## adsorbed SiH4 on tetragonal MoSi2(112) (Si termination, 5.6 I/nm² preadsorbed), slab area 1.24 × 10⁻¹⁴ cm² per cell
r2SCAN+rVV10//rev-vdW-DF2 results
remark: the same calculation in rev-vdW-DF2 missed its lab check on clean surfaces; the surface itself rearranges; the search may have missed a lower arrangement of the layer
adsorption energy ΔE_ads (exothermic negative): -0.26 eV
shift in adsorption energy vs. the clean surface (positive if weaker): -0.04 eV

## Si2H6 adsorbed on Cl-terminated Si(111), with one Cl on each top Si atom, non-dissociative adsorption, θ = 0.87 nm⁻²
ωB97M-V//r2SCAN+rVV10 results
remark: not checked against measurements; at best metastable, as a reacted form is lower in r2SCAN+rVV10
adsorbate binding energy Eb (more negative = stronger binding): -0.25 eV

## MeOH adsorbed on α-cristobalite SiO2(101) with 4.9 Cl per nm², coverage 0.61 per nm², intact
rev-vdW-DF2//r2SCAN+rVV10 results
remark: not checked against measurements
adsorbate binding energy Eb (more negative = stronger binding): -0.31 eV

## Al(CH3)2Cl on NiAl(110) with mixed Al/Ni termination and an iPr-dad precoverage of 1.2 per nm², 1.64 nm² cell, iPr-dad: 1,4-diisopropyl-1,4-diazabutadiene
r2SCAN+rVV10//rev-vdW-DF2 results
remark: the same calculation in rev-vdW-DF2 missed its lab check on clean surfaces
adsorption energy ΔE_ads (exothermic negative): -1.52 eV

## SiCl4 adsorbed on Si-terminated IrSi(011) (axes b < a < c) precovered with 2.5 CH2CHCH2 per nm², 1.57 nm² cell
RPBE//rev-vdW-DF2 results
remark: the same calculation in rev-vdW-DF2 missed its lab check on clean surfaces
adsorption energy ΔE_ads (exothermic negative): 0.31 eV
shift in adsorption energy vs. the clean surface (positive if weaker): 0.03 eV

## Ru(EtCp)2 adsorbed on Ru(10-15) precovered with 5.9 O per nm², slab area 1.69 × 10⁻¹⁴ cm² per cell
rev-vdW-DF2 results
remark: this method missed its lab check on clean surfaces; the layer rearranges into a higher form than its reference, and a lower one may exist; an adsorbate's ring lies on the surface, and has nearly left its metal; an adsorbed state may be short-lived; the search may have missed a lower arrangement of the layer
adsorption energy ΔE_ads (exothermic negative): -2.08 eV
shift in adsorption energy vs. the clean surface (positive if weaker): 0.99 eV

## Si(OEt)4 adsorbed on bare β-Si3N4(0001), non-dissociative adsorption, θ = 0.67 nm⁻²
rev-vdW-DF2//r2SCAN+rVV10 results
remark: not checked against measurements; partly dissociated, with a bond stretched by over 18%; the surface is metastable, as it has a lower form
adsorbate binding energy Eb (more negative = stronger binding): -4.89 eV

## SiH4 adsorbed on the Ir(111) surface precovered with 7.8 × 10^14 Cl atoms/cm², slab area 1.03 × 10⁻¹⁴ cm² per cell
RPBE//rev-vdW-DF2 results
remark: the same calculation in rev-vdW-DF2 missed its lab check on clean surfaces; a pose with a barely broken bond is lower; an adsorbed state may be short-lived; only a state on top of the layer, and a chemisorbed one may have been missed; it may split as it lands; the search may have missed a lower arrangement of the layer
adsorption energy ΔE_ads (exothermic negative): 0.10 eV

## H2/hydroxylated m-HfO2(001), bridging OH density 7.6 nm⁻², non-dissociative adsorption, θ = 0.95 nm⁻²
HSE06-D3//r2SCAN+rVV10 results
remark: not checked against measurements
adsorbate binding energy Eb (more negative = stronger binding): -0.13 eV

## TiCpCl3 adsorbed on Al-terminated Al3Ti(110) precovered with 2.9 CH3CH(CH2)CH3 per nm², 1.4 nm² cell
RPBE//rev-vdW-DF2 results
remark: the same calculation in rev-vdW-DF2 missed its lab check on clean surfaces; the program warned about an electronic state; the search may have missed a lower arrangement of the layer
adsorption energy ΔE_ads (exothermic negative): 0.76 eV
shift in adsorption energy vs. the clean surface (positive if weaker): 0.87 eV

## dicobalt hexacarbonyl tert-butylacetylene adsorbed on GaN(0001), with NH2 on three in four of the top Ga atoms and NH3 on the rest, coverage 0.95 per nm², intact
RPBE-D3//r2SCAN+rVV10 results
remark: not checked against measurements; the slab has an unscreened polarization field
adsorbate binding energy Eb (more negative = stronger binding): -0.85 eV

## MoCp2Cl2 adsorbed on Mo(110) precovered with 11.4 H per nm², slab area 1.75 × 10⁻¹⁴ cm² per cell
RPBE//rev-vdW-DF2 results
remark: the same calculation in rev-vdW-DF2 missed its lab check on clean surfaces; an adsorbed state may be short-lived
adsorption energy ΔE_ads (exothermic negative): -0.62 eV

## MgCp2 adsorbed on fluorinated bixbyite Y2O3(111), with 3.1 bridging F per nm², non-dissociative adsorption, θ = 0.52 nm⁻²
rev-vdW-DF2//r2SCAN+rVV10 results
remark: not checked against measurements; partly dissociated, with a bond stretched by over 18%
adsorbate binding energy Eb (more negative = stronger binding): -1.70 eV

## SiH3CH3* on Si-terminated NbSi2(10-12) precovered with 13.7 Si*/nm², slab area 1.53 × 10⁻¹⁴ cm² per cell
rev-vdW-DF2 results
remark: this method missed its lab check on clean surfaces; the layer has a lower arrangement that the search missed
adsorption energy ΔE_ads (exothermic negative): -0.38 eV

## Si(OEt)4 adsorbed on Si0.5Ge0.5(100), with OH on each dimer's Si and H on its Ge, on alternate sides of the row, non-dissociative adsorption, θ = 0.82 nm⁻²
HSE06-D3//r2SCAN+rVV10 results
remark: not checked against measurements; one random arrangement of the alloy
adsorbate binding energy Eb (more negative = stronger binding): -1.09 eV

## Si3H8 coadsorbed with a pre-existing Cp adlayer (1.9 per nm²) on Co/Si-terminated CoSi(100), slab area 1.56 × 10⁻¹⁴ cm² per cell
r2SCAN+rVV10//rev-vdW-DF2 results
remark: the same calculation in rev-vdW-DF2 missed its lab check on clean surfaces; an adsorbate has partly split; an adsorbed state may be short-lived; it may split as it lands; the slab's lower magnetic state isn't used
adsorption energy ΔE_ads (exothermic negative): -3.62 eV